Simulation summary

F-terminated Si(110) (one F per surface Si atom), etch step (*Si)(*SiF)2SiF + HF(g) → (*Si)(*SiF)SiF2 + *SiHF (HF breaking the Si-Si chain bond), 1.25 nm² surface cell by transition-state theory on RPBE//r2SCAN+rVV10 (remark: r2SCAN+rVV10 missed its lab check on barriers) → log10 of the rate of crossing the barrier in s⁻¹ (from the gas at 1 Torr, per free site, 25 °C) -30.8, log10 of the rate of crossing the barrier in s⁻¹ (from the gas at 1 Torr, per free site, 250 °C) -16.3, log10 of the rate of crossing the barrier in s⁻¹ (from the gas at 1 Torr, per free site, 600 °C) -8.5